Simulation summary

Crystal & Space group & Method & Theoretical smallest direct gap [eV] \\
\hline
HfGe3O8 & P2/m & PBEsol+U & 1.016 \\
AgBiF4 & Cmmm & PBEsol & 1.464 \\